formula & symmetry & case & theory & remark & result \\
\hline
HfO2(-111) (monoclinic, clean surface) & - & O atom (bonded to C, and to Hf of the surface; O-C 1.17 Å, O-surface Hf 2.45 Å; one of 2 alike) of intact adsorbed dicobalt hexacarbonyl tert-butylacetylene, coverage = 0.76/nm2 & PBEsol ΔSCF on r²SCAN+rVV10 geometries & not checked against measurements; at best metastable, as a reacted form is lower; less sure, as electrons probably drifted into a level that the hole pulls down & core-level O 1s binding-energy shift (relative to O bonded to C in gaseous CCTBA) -1.02 eV \\
stibnite Sb2S3 & No. 62 & substitutional lanthanum impurity at the antimony site, substitutional on Wyckoff site 4c, surrounded by 6 sulfur atoms at a mean 2.84 Å, atoms taken from and returned to the pure elements & r²SCAN+rVV10 with HSE06 band edges & a lower state may be missing; not checked against measurements & ΔHf (EF = E_VBM + Eg/2) -5.33 eV; equilibrium charge state for a mid-gap Fermi level 0.00 e \\
Sc/P co-doped tetragonal HfO2 (P42/nmc) with 9.38% Sc and 9.38% P on the cation sites & - & zero stress, one Hf26Sc3P3O64 special quasirandom structure (SQS) & HSE06 on r²SCAN+rVV10 geometries & the same calculation in r2SCAN+rVV10 missed its lab check; the tetragonal cell is distorted, and is tetragonal only on average & relative energy with respect to the ferroelectric Pca2_1 phase -125.8 meV per formula unit \\
interstitial hydrogen near the Al2O3/Ge(001) heterointerface & - & 5.8 Å into the amorphous Al2O3 from interface 2, the lower (001) face of Ge against Al2O3, bonded to 1 O at charge +1, bonded to 2 Al at charge -1 & HSE06 & one site in one model; one charge is only metastable; includes a wider rearrangement of the stack; its depth differs with its charge; this method missed its lab check; includes rebonding & configuration-coordinate difference ΔQ between the +1 and -1 charge states 16.1 amu^½ Å \\
Pt(111) (clean surface) & - & ordered monolayer of the phosphonic acid C4H11O3P (R-PO(OH)2 → RPO3* + H2, R = butyl), surface density 3.75 molecules per nm², 1 in each cell & optB88-vdW on rev-vdW-DF2 geometries & not checked against measurements; noisy by about 0.05 eV & Φ_bare 6.00 eV \\
β-Si3N4 & - & complex formed by a substitutional oxygen impurity at the nitrogen site and a vacancy on the nitrogen sublattice, first N site 3-coordinate by Si, mean 1.73 Å, second N site 3-coordinate by Si, mean 1.74 Å, spin-only moments 0 μB (charge +2) and 1 μB (charge +1), charge +2 in a higher-lying local minimum & HSE06 & one charge is never the lowest (negative U); the pair isn't bound at some charges; from an extrapolated curve; such barriers missed their lab check, and real ones can be far lower & classical electron capture barrier at charge +2 from the configuration coordinate diagram 1.75 eV \\
dimerized Si(100) (2×1) fully covered by OH/H pairs, one per dimer, with the OH groups in line along one side of the row & - & C atom (in a molecule with no bond to the surface; bonded to H, 2 C and Hf; one of 5 alike) of intact adsorbed HfCp(NMe2)3, coverage = 0.85/nm2 & PBEsol ΔSCF on r²SCAN+rVV10 geometries & not checked against measurements; the surface is metastable, as it has a lower form & C 1s XPS chemical shift vs. C bonded to H, 2 C and Hf in the free HfCp(NMe2)3 molecule -0.25 eV \\
AlN & - & complex formed by a substitutional germanium impurity at the aluminum site and a substitutional zinc impurity at the aluminum site, charge -1, spin 1/2, about C1 symmetry, nucleus: N with 3 Al at 1.87 to 1.89 Å and 1 Ge at 1.99 Å, 1.99 Å from the atom with the most spin & HSE06 & this charge is never the stable one & isotropic ¹⁴N hfcc 76.7 MHz; ¹⁴N anisotropic hyperfine constant b (A∥ = a + 2b) 6.52 MHz; e²Qq/h (¹⁴N) 1.40 MHz; quadrupolar asymmetry parameter ηQ 0.20; site spin magnetisation (Voronoi-cell integration) 0.149 electrons; s-projected spin magnetization within the atom's PAW sphere 0.025 electrons \\
the reaction CH3CH2OH* → CH3CHOH* + H* on Rh(111) precovered with 1.9 acac per nm² & - & 1.57 nm² cell, acac: acetylacetonate & r²SCAN+rVV10//rev-vdW-DF2 & the same calculation in rev-vdW-DF2 missed its lab check on clean surfaces' barriers; any barrier to entering the layer is left out; the slab's lower magnetic state isn't used & energy of the activated complex relative to the reactant in the gas phase -0.24 eV \\
amorphous Ga-Zn oxide (Ga:Zn = 2:1) & - & Zn atom (neighbours O at 1.88, 1.88 and 1.91 Å; nearest metal Ga at 2.75 Å; 1.91 Å from the defect) at an O vacancy (charge +1; the missing O was bonded to 2 Ga and 1 Zn; nearest metals Ga at 1.8 Å, Zn at 1.9 Å, Ga at 2.2 Å, Ga at 2.7 Å and Zn at 3.3 Å) & r2SCAN & not checked against measurements; a learned potential made the glass; the isotropic part lacks core polarization; this form is never the stable one in HSE06 & contact hyperfine coupling to the Zn-67 nucleus 42.3 MHz; smallest-magnitude principal component of the zinc-67 hyperfine interaction 32.6 MHz; ⁶⁷Zn hyperfine principal value (intermediate in magnitude) 34.8 MHz; largest-magnitude principal component of the zinc-67 hyperfine interaction 59.3 MHz \\
CH3CH(CH2)NCHCNC(CH3)CH3(a) → CH3CH(CH)NCHCNC(CH3)CH3(a) + H(a) on CoSi2(110)-Co/Si & - & - & rev-vdW-DF2 & - & breaking C-H bond distance at the TS 1.65 Å; TS imaginary mode frequency with a frozen slab (absolute value) 727 1/cm; net adsorbate charge at the transition state from Bader analysis -2.21 e; zero-point energy correction to the forward activation energy -0.16 eV \\
cubic Y2O3 & Ia-3 & Ge on Y's site, charge 0, spin 1/2, on the Y site with 6 O at a mean 2.28 Å, about C3 symmetry, nucleus: Y with 6 O at 2.26 to 2.31 Å, 5.17 Å from the atom with the most spin, mean of 3 alike & r²SCAN on HSE06 geometries & this charge is never the stable one; the isotropic part lacks core polarization & A_iso(⁸⁹Y) -0.66 MHz; anisotropic ⁸⁹Y hyperfine parameter b (A∥ = a + 2b) -0.03 MHz \\
a-InGaZnO4 functionalized with OH at 6.9 groups/nm² & - & N atom (in C6H16N2Zr; bonded to 2 C and Zr; one of 2 alike) of the adsorbed product of the step O-H* + O-Zr(NEtMe)3* → (O)2Zr(NEtMe)2* + HNEtMe (earlier: Zr(NEtMe)4 binds at O-H and loses NEtMe as HNEtMe), coverage = 0.86/nm2 & r²SCAN on r²SCAN+rVV10 geometries & one small patch, and a learned potential made the glass; the surface is metastable, as it has a lower form; the product may have lower forms & ground-state partial charge on N from Bader analysis -1.35 e; Bader charge on N in the core-hole state, including the charge of the hole -1.22 e; Bader electron gain ΔN of the adsorbate in response to core ionization (overestimates the transferred charge) 0.18; initial-state ΔBE(N 1s) range across like atoms (max − min) 0.05 eV \\
GaAs & - & substitutional palladium impurity at the gallium site, charge 0, spin 3/2, about Td symmetry, nucleus: As with 4 Ga at 2.45 to 2.46 Å, 6.18 Å from the atom with the most spin, mean of 12 alike & r²SCAN on HSE06 geometries & the ground state is unsure & quadrupole coupling constant e²qQ/h of ⁷⁵As 5.73 MHz; site spin magnetisation (Voronoi-cell integration) 0.033 electrons \\
H/Ge(111) at a coverage of one H on every top-layer Ge atom & - & etch step (*Ge)SiBr3 + HF(g) + H2O(g) → *GeH + H2O(g) + SiBr3F(g) (HF breaking the last Si-Ge back bond, with H2O as the proton's relay), A_cell = 1.25 nm² & rev-vdW-DF2//r²SCAN+rVV10 & not checked against measurements & total binding energy of the two coadsorbed reactants relative to the free molecules and surface (negative if bound) -0.77 eV; relative energy of the separated products (separated reactants = 0) -0.51 eV; final-state energy relative to the separated reactants (products still adsorbed) -0.97 eV; E_des (both gaseous products together) 0.46 eV \\
hydroxylated rutile SnO2 (110) surface with terminal and bridging OH densities of 4.7 and 4.7 nm⁻² respectively & - & reaction O-H* + SnBr4 → O-SnBr3* + HBr (first ligand exchange), in-plane supercell area 1.29 nm² & transition-state theory on RPBE//r²SCAN+rVV10 & r2SCAN+rVV10 missed its lab check on barriers; a lower path may exist; sensitive to the slab's thickness & common logarithm of the barrier-crossing frequency per free site, in s⁻¹, from the gas at 1 Torr and 100 °C -26.3; common logarithm of the barrier-crossing frequency per free site, in s⁻¹, from the gas at 1 Torr and 200 °C -20.7; common logarithm of the barrier-crossing frequency per free site, in s⁻¹, from the gas at 1 Torr and 300 °C -17.0; common logarithm of the barrier-crossing frequency per free site, in s⁻¹, from the gas at 1 Torr and 400 °C -14.4 \\
bare 4H-SiC(11-20) & - & N atom (bonded to 2 C and Hf, and to Si of the surface; one of 3 alike) of intact adsorbed Hf(NMe2)4, coverage 0.93 per nm² & r²SCAN+rVV10 & partly dissociated, with a bond stretched by over 18% & shortest N–C bond length 1.49 Å; max. N-C bond distance 1.50 Å; N–Hf bond length 2.32 Å; length of the N-Si bond to the substrate 1.91 Å; height above the topmost non-hydrogen atom of the adsorbate-free surface 1.7 Å \\
bare monoclinic ZrO2(-111) & - & surface Zr atom (bonded to 6 O, and to N of the adsorbate; 1.1 Å below the adsorbate-free surface's top heavy atom; one of 4 alike) beside the adsorbed product of the step Hf(NMe2)3* → Hf(NMe2)2* + NMe2* (earlier: Hf(NMe2)4 dissociates at its bond to NMe2), coverage 0.75 per nm² & r²SCAN ΔSCF on r²SCAN+rVV10 geometries & its lab check passed, but had no case like this; its calibration, in a metal, may not carry over; the product may have lower forms; less sure for a transition metal in a compound & Zr 3d5/2 core-level binding energy (CLBE, from the surface's pre-adsorption vacuum level, aligned to one measured peak) 186.59 eV \\
gaseous NiCl2(CO)3 & - & - & ωB97X-D3(BJ) & - & permanent dipole moment 3.11 D \\
a-InGaZnO (In:Ga:Zn = 5:1:6) & - & In atom (with a share of the trapped electrons; neighbours O at 2.13, 2.24, 2.32 and 2.38 Å; nearest metal In at 2.84 Å; 3.28 Å from the defect) at interstitial H (charge -1; as a hydroxyl; nearest metals In at 2.7 Å, Zn at 2.7 Å, Ga at 2.8 Å, Zn at 2.8 Å and Zn at 3.3 Å) & HSE06 ΔSCF on r²SCAN geometries & not checked against measurements; a learned potential made the glass; it may ionize in a larger cell; metals trap two of the electrons, and in HSE06 such forms are almost never as stable as charge +1; without the cell's charged background, about 0.2 eV higher per unit of positive charge & ΔBE(In 3d) relative to the In mean in the defect-free film -0.54 eV \\
InN (000-1) face covered with adsorbed hydrogen & - & reaction GaCl(g) + H* → GaHCl* (insertion in a surface bond) at a surface N atom, 0.75 ML H coverage, 1.30 nm² surface cell & transition-state theory on HSE06-D3(BJ)//r²SCAN+rVV10 & not checked against measurements & common logarithm of the barrier-crossing frequency per free site, in s⁻¹, from the gas at 1 Torr and 700 °C 2.0; log10 of the rate constant in s⁻¹ from the adsorbed state at 400 °C -1.4; log10 of the rate constant in s⁻¹ from the adsorbed state at 550 °C 1.2; log10 of the rate constant in s⁻¹ from the adsorbed state at 700 °C 3.0 \\
α-quartz SiO2 & No. 154 & complex formed by a substitutional magnesium impurity at the silicon site and a vacancy on the oxygen sublattice, spin-polarized, total moment 1 μB at charge state +1 and 0 μB at charge state 0 & HSE06 + one-dimensional multiphonon theory & the carrier moves to other atoms on the way, and a lower barrier may exist; such values missed their lab check badly, and real capture can be far faster & σp(T = 300 K) for direct multiphonon capture of a hole at a defect of charge 0 2.4e-17 cm²; σp(T = 150 K) for direct multiphonon capture of a hole at a defect of charge 0 2.4e-17 cm²; σp(T = 450 K) for direct multiphonon capture of a hole at a defect of charge 0 2.7e-17 cm²; direct multiphonon hole capture coefficient at room temperature for the defect in charge state 0 1.4e-10 cm³/s; Ea(σp) near 300 K, q = 0 before capture 0.01 eV \\
alpha-Al2O3 & - & complex formed by a substitutional gallium impurity at the aluminum site and an oxygen self-interstitial, charge -1, spin 1/2, about C1 symmetry, nucleus: O with 4 Al at 1.83 to 1.99 Å, 2.18 Å from the atom with the most spin & r²SCAN on HSE06 geometries & this charge is never the stable one & ¹⁷O quadrupole coupling constant 1.99 MHz; site spin magnetisation (Voronoi-cell integration) 0.043 electrons \\
rs-Al0.67Sc0.33N doped with 4.17 cation% Zn and 4.17 anion% O & - & zero stress, one Al30Sc16Zn2N46O2 special quasirandom structure (SQS) & LDA & the same calculation in r2SCAN+rVV10 missed its lab check & relative energy with respect to the wurtzite phase 28.6 meV per formula unit \\